Simulation summary

Within GGA-PBEsol, the point defect Fe_i in m-ZrO2 (net charge: +3, number of unpaired electrons: 3) is found to have a Fe–O distance to the 2 nearest O neighbors of 1.80 Å, a stretching force constant between iron and each of its 2 nearest oxygen atoms of 13.2 eV/Å², a Fe–O distance (3rd to 4th nearest O atoms) of 1.86 Å, a spring constant for stretching between iron and the 3rd to 4th closest oxygen atoms of 11.1 eV/Å², a Fe–Zr distance to the 2 nearest Zr neighbors of 2.57 Å and a stretching force constant between iron and each of its 2 nearest zirconium atoms of 7.9 eV/Å².